{"compound": "(001) IrO2 surface", "space_group": "P4_2/mnm", "system": "8.0 Å thick film", "method": "SevenNet-0 (machine-learned potential)", "specific surface energy [J m-2]": 1.65}